Computed values

Task: estimate the DFT (r2SCAN) result for an O atom (bonded to 3 In and 1 Zn; to 2 In and 1 Zn without the defect; 3.86 Å from the defect) at an O vacancy (charge 0; the missing O was bonded to 2 Ga and 1 Zn; nearest metals In at 2.1 Å, Zn at 2.1 Å, Ga at 2.2 Å, Ga at 2.9 Å and In at 3.2 Å) in amorphous-phase InGaZnO4 (remark: not checked against measurements; a learned potential made the glass; with the core hole its sign may differ).
Answer: initial-state O 1s binding-energy shift (relative to its element's mean in the defect-free film) -0.39 eV and initial-state O 1s binding-energy shift (relative to the same atom without the defect) 0.07 eV